- a free-standing (111) film of 5 cation layers cut from polar orthorhombic (Pca21) ZrO2, polar axis c, at -1.5% biaxial strain, bare: r²SCAN+rVV10 (remark: not checked against measurements) average bond length of 2-fold coordinated O at the negative polar surface 2.00 angstrom, avg. O Bader charge (bound to 2 cations, negative polar face) -1.26 e, average bond length of 3-fold coordinated O at the negative polar surface 2.14 angstrom, avg. O Bader charge (bound to 3 cations, negative polar face) -1.34 e, average bond length of 4-fold coordinated O at the negative polar surface 2.20 angstrom, avg. O Bader charge (bound to 4 cations, negative polar face) -1.34 e
- t-HfO$_2$ (001) slab in vacuum (P42/nmc, 12 cation layers), indexed on a 3.6 × 3.6 × 5.2 Å cell, bare: r²SCAN+rVV10 (remark: not checked against measurements) average surface M–O_2c bond length 2.01 angstrom, ⟨q$_{Bader}$⟩ of surface O_2c -1.26 e, average surface M–O_3c bond length 2.11 angstrom, ⟨q$_{Bader}$⟩ of surface O_3c -1.32 e
- free-standing (011) slab of polar orthorhombic (Pca21) Hf$_{0.5}$Zr$_{0.5}$O$_2$ with 8 cation layers, polar axis c, Hf and Zr in alternate planes, 1×2 cell, with 3 × (OH⁻ added on the positive face and H⁺ added on the negative face) per 75 Å² cell: r²SCAN+rVV10 (remark: not checked against measurements; it may have no barrier to the lower form; only metastable) ⟨M–O⟩ bond length of 2-coordinated O at the positive polar (P⁺) termination 2.01 angstrom, ⟨q$_{Bader}$⟩ of O_2c at the positive polar surface -1.27 e, ⟨M–O⟩ bond length of 3-coordinated O at the positive polar (P⁺) termination 2.11 angstrom, ⟨q$_{Bader}$⟩ of O_3c at the positive polar surface -1.29 e, average length of the bond from OH to its 1 coordinating metal ion at the positive polar termination 1.95 angstrom, average QTAIM charge of OH with 1 cation neighbor at the surface with positive polarization charge -0.65 e